Computed values

## TiF2 (space group Pc)
r2SCAN+U+rVV10 results
DOS effective mass m*_DOS (holes): 6.0 m₀
effective DOS N_v (T = 300 K): 3.7e+20 cm⁻³
VB1–VB2 splitting in the spin channel of the VBM: 0.13 eV

## Rb3CaCe3S8 (space group R-3m)
r2SCAN+rVV10 results
V_zz(Rb): -5.10 ×10²¹ V/m²
EFG asymmetry parameter η at the Rb site: 0.69
Rb quadrupolar coupling magnitude: 16.5 MHz
Rb NQR frequency ν_NQR (highest line): 8.86 MHz
V_zz(Ca): 1.31 ×10²¹ V/m²
EFG asymmetry parameter η at the Ca site: 0.00

## Fe4Co8GaSi3 (space group R-3m)
r2SCAN with spin–orbit coupling results
magnetocrystalline anisotropy coefficient: -0.011 MJ/m³
MAE: -0.0011 meV per magnetic atom

## La4FeAu (space group C2/c), 197Au Mössbauer spectroscopy
r2SCAN results
quadrupolar splitting for Au: -1.47 mm/s
V_zz(Au): -12.2 ×10²¹ V/m²
EFG asymmetry parameter η at the Au site: 0.92

## LaPd2Zn3 (space group P6/mmm)
r2SCAN results
lowest plasmon excitation energy: 11.21 eV
spectral width of the hyperbolic regime: 0.00 eV

## CrV2O6 (space group P-1)
r2SCAN+U results
m_e* (29° from [110]): 2.9 m₀
m_e* (26° from [1−11]): 5.2 m₀
m_e* (13° from [1−1−1]): 7.8 m₀

## SnGe2Se3 (space group P3m1)
r2SCAN+rVV10 results
one-dimensional r.m.s. amplitude of vibration of tin atoms at 0 K: 0.043 Å
one-dimensional r.m.s. amplitude of vibration of germanium atoms at 0 K: 0.050 Å
one-dimensional r.m.s. amplitude of vibration of selenium atoms at 0 K: 0.046 Å

## Ca2RuCu3Ge4 (space group P-4m2)
r2SCAN results
shear modulus: 40.3 GPa
elastic modulus: 106 GPa
universal anisotropy: 0.18

## C11H9CuIN3O (space group P-1)
r2SCAN with spin–orbit coupling results
remark: The undoped crystal's own electrons and holes change the coefficient by 10 μV/K or more up to 10¹⁹ per cm³ at 900 K, and the second set's often at heavier doping and lower temperature too. Those values, of which some even have their sign reversed, hang on the gap, and on giving electrons and holes the same relaxation time. r2SCAN usually makes a gap too narrow. HSE06 gives these bands a gap of 2.62 eV; The holes are so heavy that they may hop rather than move in bands, which the calculation assumes
intrinsic S(600 K) along the σ_max axis: -1167 μV K⁻¹
S (undoped, second-best conducting axis, 600 K): -1149 μV K⁻¹
intrinsic thermopower along the third most conductive direction at 600 K: -1005 μV K⁻¹

## a-Sr0.8Al0.2O1.1 deposited on 4H-SiC
r2SCAN with hybrid band edges results
remark: a learned potential made the glass; this method failed a lab check: barrier for electrons
conduction band offset ΔE_c (positive if lower in 4H-SiC): -0.041 eV

## AlTi2VO6 (space group P1)
r2SCAN+U results
one-dimensional r.m.s. amplitude of vibration of aluminum atoms at 298 K: 0.062 Å
one-dimensional r.m.s. amplitude of vibration of titanium atoms at 298 K: 0.061 Å
one-dimensional r.m.s. amplitude of vibration of vanadium atoms at 298 K: 0.060 Å
one-dimensional r.m.s. amplitude of vibration of oxygen atoms at 298 K: 0.068 Å

## Co2NiRh (space group Pmma)
r2SCAN with spin–orbit coupling results
magnetocrystalline anisotropy coefficient: 0.55 MJ/m³
MAE: 0.053 meV per magnetic atom
μ₀H_K: 0.98 T
hardness parameter κ: 0.59
upper limit of the energy product: 389 kJ/m³

## K2NpSnSe4 (space group P2/m)
r2SCAN+rVV10 shifted to the HSE06 gap results
absorption threshold for vertical transitions at α = 10 μm⁻¹: 2.96 eV

## W3Sr on amorphous SiO2
r2SCAN results
remark: a learned potential made the glass
unrelaxed work of adhesion: 1.943 J m⁻²

## Cd4BeSe5 (space group I-4)
r2SCAN+rVV10 results
one-dimensional r.m.s. amplitude of vibration of cadmium atoms at 0 K: 0.047 Å
one-dimensional r.m.s. amplitude of vibration of beryllium atoms at 0 K: 0.071 Å
one-dimensional r.m.s. amplitude of vibration of selenium atoms at 0 K: 0.044 Å

## Hg3MnS2F6 (space group P-3m1)
r2SCAN with spin–orbit coupling results
magnetocrystalline anisotropy coefficient: 0.0078 MJ/m³
MAE: 0.010 meV per magnetic atom

## MnRhPt2 (space group Cmmm)
r2SCAN results
V_zz(Pt): 5.02 ×10²¹ V/m²
EFG asymmetry parameter η at the Pt site: 0.33

## Nb2CSe2 (space group P-3m1)
r2SCAN+rVV10 results
elastic tensor component C14: -0.4 GPa

## Sc3CoCu (space group Fmmm)
r2SCAN with spin–orbit coupling results
magnetocrystalline anisotropy coefficient: 0.0004 MJ/m³

## Ni(111) on SiO2(111) (α-cristobalite structure)
r2SCAN+rVV10 results
metal–substrate distance: 2.48 Å

## PdCu3N (space group Pm-3m)
HSE06 with spin–orbit coupling results
300 K conductivity-to-relaxation-time ratio (undoped): 18 ×10¹⁸ per Ω m s
600 K conductivity-to-relaxation-time ratio (undoped): 27 ×10¹⁸ per Ω m s
900 K conductivity-to-relaxation-time ratio (undoped): 36 ×10¹⁸ per Ω m s

## CrSnIrO6 (space group P42nm)
r2SCAN+U results
EFG asymmetry parameter η at the Cr site: 0.29

## RbCeSeS (space group R3m)
r2SCAN+rVV10 shifted to the HSE06 gap results
ordinary refractive index at 589 nm: 2.13
RI at 589 nm (along c): 2.01

## Zr2Au2Ga3 (space group Cmcm), 197Au Mössbauer spectroscopy
r2SCAN results
quadrupolar splitting for Au: 1.70 mm/s
V_zz(Au): 15.9 ×10²¹ V/m²
EFG asymmetry parameter η at the Au site: 0.20

## RhSnS (space group P21/c), Cl_S
HSE06 results
remark: further charges may be stable
(1+/0) thermodynamic transition level above the valence band edge: 0.03 eV
donor ionization energy (1+/0): 0.52 eV

## TiNiAu2 (space group Pmmn)
r2SCAN results
V_zz(Au): -4.86 ×10²¹ V/m²
EFG asymmetry parameter η at the Au site: 0.67
Au quadrupolar coupling magnitude: 64.3 MHz
Au NQR frequency ν_NQR (highest line): 34.4 MHz

## Sr3CuN2 (space group C2/c)
r2SCAN results
heat of formation: -0.52 eV atom⁻¹

## Ca4TaN4 (space group P-1)
r2SCAN results
cohesive energy with SOC: 5.19 eV atom⁻¹

## Fe4Rh3Pd2 (space group C2/m)
r2SCAN with spin–orbit coupling results
m_L(Pd) with the spin axis along [−0.86 0 1]: 0.040 μB
m_L(Pd) with the spin axis along [1 0 0.91]: 0.035 μB

## CaTi2O5 (space group Pbam), Ni_Ti, 4h site at (0.12, 0.64, 0.5)
r2SCAN with HSE06 band edges results
remark: further charges may be stable
(4+/3+) thermodynamic transition level above the valence band edge: 0.22 eV
(4+/3+) thermodynamic transition level below the conduction band edge: 4.07 eV

## Cs2HgIn2Cl6 (space group P-1)
r2SCAN+rVV10 results
V_zz(Hg): 5.85 ×10²¹ V/m²
EFG asymmetry parameter η at the Hg site: 0.81

## K2TlNp2O7 (space group Cc)
r2SCAN results
computed band gap: 0.98 eV